Simulation summary

DFT-HSE06 predicts that LaGdON [P2/m, monoclinic] has a DOS near EF (about ±0.4 eV) of 0.219 states/eV per atom, a spin polarization around the Fermi energy of 1.03 % and a maximum atom-resolved spin moment of 6.986 μ_B.
DFT-r2SCAN gives alpha-V2O5 [Pmmn, orthorhombic] (+1.5% [010]/[100] shear strain) a strain energy of 0.415 meV per atom and a τ of 0.697 GPa.
DFT-PBEsol gives LiGeNO [R3m, rhombohedral] (remark: doubtful) a directionally averaged hole effective mass (harmonic mean) of 1.231 m_0.
HSE06+D3 gives ordered Hf0.5Zr0.5S2 [P2/m, monoclinic] (under uniaxial strain of -2% in the [010] direction) a d_max from Zr to its first coordination shell of 2.563 Å and a mean strain normal to the load axis of 0.416 %.
DFT (LDA) predicts that InSbSe3 [Cmc21] (-1.5% uniaxial strain along [100]) has a strain energy of 1.372 meV per atom and a uniaxial stress (tension positive) of -1.159 GPa.
DFT-PBEsol gives Nb4B2SnTe [P-6m2, hexagonal] (under uniaxial strain of +1.2% in the [11-20] direction) a calculated energy gap of 0.0 eV.
DFT-PBEsol predicts that Ag2RbCsS2 [P4mm, tetragonal] has a CBM effective mass of 0.20 m_0.
DFT-HSE06 predicts that MgIn2GeN4 [I-4] (on the lattice of MgGa2GeN4) has a calculated energy gap of 2.9 eV.
evGW0@r2SCAN predicts that Tl2Ga2S3Te [P3m1] (at 0.5 GPa) has a calculated direct gap Eg,dir of 0.719 eV.
HSEsol gives AuPdTi [I4mm, tetragonal] (-1% equibiaxial strain in (110)) a calculated energy gap of 0.0 eV.
DFT-PBEsol gives hcp Co [P63/mmc] (+2% uniaxial strain along [1-100], other dimensions held) a lowest q = 0 optical phonon frequency ν_opt (minus sign if imaginary) of 158.0 1/cm.
DFT-r2SCAN predicts that InGa4Sb5 [I-4] has a directionally averaged hole effective mass (harmonic mean) of 0.047 m_0.
DFT-r2SCAN gives K3ZnF6 [P-1] (+3% biaxial strain in the (001) plane) an a-axis length of 6.168 Å, a unit-cell parameter b of 6.175 Å, a c lattice constant of 6.014 Å, a theoretical density of 3.012 g cm⁻³, an average nearest-neighbor distance of 2.138 Å and a min. F–1NN distance of 1.929 Å.
DFT-r2SCAN gives CuSr2Si [Amm2, orthorhombic] a λ of 0.362 and an electronic MFP λe (T = 300 K) of 5.441 nm.
DFT-PBEsol gives ZrHf5C [Cm, monoclinic] a bulk modulus B0 of 122 GPa.
PBEsol+DMFT predicts that GaInMnTe4 [I-4, tetragonal] (constrained to the MgInGaTe4 lattice) has a highest long-lived on-site d-electron moment in the paramagnetic (PM) phase of 4.774 μ_B and a largest equal-time local magnetic moment of any d shell of 4.799 μ_B.
DFT-HSE06 predicts that Fe3Cd2Si [R-3m, rhombohedral] (+1.6% equibiaxial strain in (0001)) (remark: without LO-TO splitting) has a highest Γ-point phonon frequency of 393 1/cm.
EAM (force field) predicts that AuAg [C2/m] has a volume of 17 Å^3/atom.
DFT-PBEsol gives IrLaAs [I4_1md, tetragonal] (-1% equibiaxial strain in (100)) a volume of 21 Å^3/atom.
r2SCAN+rVV10 gives MoMgSe4 [C2/c, monoclinic] (+1.5% equibiaxial strain in (010)) a d_max from Mo to its first coordination shell of 2.799 Å and a strain perpendicular to the (010) plane of -1.630 %.
DFT-PBEsol gives ordered In0.5Ga0.5Se [Pmn2_1, orthorhombic] (remark: without LO-TO splitting) a highest Γ-point phonon frequency of 259 1/cm.
DFT-HSE06 predicts that InRh2Si [P4/mmm] (on the lattice of MgRh2Si) has a DOS near EF (about ±0.2 eV) of 0.291 states/eV per atom and an avg. Fermi velocity vF of 6.015 10⁵ m/s.
DFT-HSE06 predicts that AlGaIn2N4 [Pm, monoclinic] (remark: doubtful) has an E_f of -0.4 eV atom⁻¹.
r2SCAN+SOC predicts that Mo3Cu [P2/m] has a DOS near EF (about ±0.2 eV) of 0.710 states/eV per atom and an avg. Fermi velocity vF of 4.088 10⁵ m/s.